DFT results

formula & symmetry & system & method & remark & shortest Au–Si bond length, q = -2 [Å] & shortest Au–Si bond length, q = -3 [Å] \\
\hline
alpha-quartz silicon(IV) oxide & P3₂21 & Auᵢ center & DD-RSH-CAM & this charge state isn't settled & 2.47 & 2.41 \\